DFT results

LDA gives Co$_3$Sc$_2$Si in P6$_3$/mmc, No. 194 (remark: doubtful: it includes the strain energy of another functional's geometry) a ΔE$_f$ of -0.7 eV/atom.

PBEsol gives KSn2As2 in R-3m a ΔE$_f$ of -0.3 eV/atom.

PBEsol gives Pd$_3$ZrGe$_2$Si$_2$ in Pm, No. 6 a ΔE$_f$ of -0.5 eV/atom.

PET-MAD-S 1.6 (machine-learned potential) gives MgLu3Rh3Zn2 in Amm2 a ΔE$_f$ of -0.7 eV/atom.

PET-OMAD-S (machine-learned potential) predicts that HfWSi2C4 in P3m1 (P3m1 order with 30% unlike pairs) has a ΔE$_f$ of 0.1 eV/atom.

optB88-vdW predicts that V$_2$Ti$_2$C$_3$N in R$\bar{3}$m, No. 166 (remark: doubtful: it includes the strain energy of another functional's geometry) has a ΔE$_f$ of -1.0 eV/atom.

r2SCAN gives SiZr$_3$SnO$_{10}$ in R3m, No. 160 a ΔE$_f$ of -2.9 eV/atom.

AM05 predicts that SnZrMg$_2$N$_4$ in P2/m, No. 10 (remark: doubtful: it includes the strain energy of another functional's geometry) has a ΔE$_f$ of -1.0 eV/atom.

r2SCAN predicts that Ga$_2$Co$_2$La in P4/nmm, No. 129 has a ΔE$_f$ of -0.3 eV/atom.

r²SCAN+SOC gives zinc blende ZnPo a ΔE$_f$ of -0.2 eV/atom.

HSE06 predicts that TiZr$_3$Sb$_2$As$_2$ in P$\bar{6}$m2, No. 187 (remark: doubtful: it includes the strain energy of another functional's geometry) has a ΔE$_f$ of -1.1 eV/atom.

LAK gives AlIn$_3$N$_2$As$_2$ in Pmm2, No. 25 (remark: doubtful: it includes the strain energy of another functional's geometry) a ΔE$_f$ of -0.2 eV/atom.

HSE06 predicts that Mg2Sn2Se3Te in Amm2 (remark: doubtful: it includes the strain energy of another functional's geometry) has a ΔE$_f$ of -0.6 eV/atom.

MACE-MPA-0 (machine-learned potential) predicts that Ni$_2$Rh$_4$Ti$_2$B in I4/mmm, No. 139 has a ΔE$_f$ of -0.6 eV/atom.

LAK gives NbAgSi2 in P4/nmm (remark: doubtful: it includes the strain energy of another functional's geometry) a ΔE$_f$ of -0.1 eV/atom.

PET-OMAD-S+D3(BJ) (machine-learned potential) predicts that RbKTiCl6 in I-4 has a ΔE$_f$ of -2.0 eV/atom.

rVV10 gives Bi$_4$SeS in P$\bar{3}$m1, No. 164 a ΔE$_f$ of -0.2 eV/atom.

PBEsol predicts that In$_{12}$Mn in Im$\bar{3}$, No. 204 has a ΔE$_f$ of 0.1 eV/atom.

r²SCAN+D3(BJ) predicts that SnGe$_3$P$_4$ in R$\bar{3}$m, No. 166 has a ΔE$_f$ of 0.0 eV/atom.

rev-vdW-DF2 gives NiPt$_2$Zr in I4/mmm, No. 139 a ΔE$_f$ of -0.9 eV/atom.

vdW-DF-cx gives Ga$_3$Sc$_5$N$_8$ in C222, No. 21 (remark: doubtful: it includes the strain energy of another functional's geometry) a ΔE$_f$ of -1.6 eV/atom.

PET-OMat-S (machine-learned potential) gives Sn$_2$LiCa$_4$ in R$\bar{3}$m, No. 166 a ΔE$_f$ of -0.5 eV/atom.

PBEsol gives SnCr$_8$ in I4/mmm, No. 139 a ΔE$_f$ of 0.4 eV/atom.

WC gives Zr2AuGa3 in R-3m (remark: doubtful: it includes the strain energy of another functional's geometry) a ΔE$_f$ of -0.6 eV/atom.

PET-MAD-S 1.6 (machine-learned potential) gives ZnHgMg$_3$Se$_5$ in R3m, No. 160 a ΔE$_f$ of -1.1 eV/atom.

PET-OMat-S (machine-learned potential) predicts that NiPt$_2$Co$_3$Mn$_2$ in I$\bar{4}$m2, No. 119 has a ΔE$_f$ of -0.1 eV/atom.

PBEsol gives GaScY$_2$N$_4$ in Cmmm, No. 65 a ΔE$_f$ of -1.3 eV/atom.

r2SCAN gives NbTaPbO$_6$ in P$\bar{1}$, No. 2 (67% unlike-species pairs, P$\bar{1}$ ordering) a ΔE$_f$ of -2.7 eV/atom.

PBEsol predicts that CoPd$_6$Si$_7$ in P4/mmm, No. 123 has a ΔE$_f$ of -0.4 eV/atom.

r²SCAN+D4+SOC predicts that Cu$_5$Hg in P4/mmm, No. 123 has a ΔE$_f$ of 0.1 eV/atom.

MS0 predicts that SnIrS$_4$ in P2/m, No. 10 (remark: doubtful: it includes the strain energy of another functional's geometry) has a ΔE$_f$ of -0.3 eV/atom.

r²SCAN+rVV10 predicts that RuFeP4 in P2/m has a ΔE$_f$ of -0.6 eV/atom.